GFN1-xTB (tight binding) run on monoclinic ordered W₀.₅Mo₀.₅S₀.₅Se₁.₅ in P2₁/m (remark: doubtful: it relaxed to a cell whose proportions differ from the given one's by over 8%) finished: electron effective mass m* = 0.81 m0